Calculated properties

Formula & Symmetry & Method & V$_{zz}$ at the Ir nucleus [×10²¹ V/m²] & (V$_{xx}$ − V$_{yy}$)/V$_{zz}$ at the Ir site & Unsigned quadrupole coupling constant (QCC) of Ir [MHz] & Highest zero-field quadrupole resonance frequency of the Ir nuclei [MHz] \\
\hline
monoclinic Ir$_{2}$O$_{2}$F$_{3}$ & C2/c & r²SCAN & 6.89 & 0.72 & 136 & 73.6 \\